Simulation summary

1. interstitial N at the Σ5 (310)[001] symmetric tilt grain boundary in bcc Mo, one N atom per 0.31 nm² of boundary, pulled along its normal at 0 K with the lateral lattice held, 52-site bicrystal 5.2 Å across at its narrowest with boundaries 13 Å apart: r²SCAN (remark: not checked against measurements) change in ideal tensile strength relative to the clean grain boundary -15.7 %
2. Ta replacing Cu at the Σ5 [001](310) symmetrical tilt boundary of fcc Cu, one Ta atom per 0.20 nm² of boundary, pulled along its normal at 0 K with the lateral lattice held, 40-site bicrystal 3.6 Å across at its narrowest with boundaries 12 Å apart: RPBE (remark: not checked against measurements) change in ideal tensile strength relative to the clean grain boundary 32.3 %
3. interstitial B at the Σ5 (310)[001] symmetric tilt grain boundary in CsCl-type NiAl, one B atom per 0.52 nm² of boundary, pulled along its normal at 0 K with the lateral lattice held, 112-site bicrystal 5.7 Å across at its narrowest with boundaries 13 Å apart: PBEsol (remark: not checked against measurements; too small to tell from the scatter between runs) change in ideal tensile strength relative to the clean grain boundary 3.6 %